First-principles data

Crystal & Functional & Remark & Work of interfacial separation [J m-2] \\
\hline
hafnium diboride (0001) on 6H silicon carbide (0001)B & r2SCAN+rVV10 & this method failed a lab check: work of separation & 6.16 \\
rhodium silicide (110) on AlInP$_2$ (112) [zincblende (110)] & r2SCAN+rVV10 & this method failed a lab check: work of separation & 1.45 \\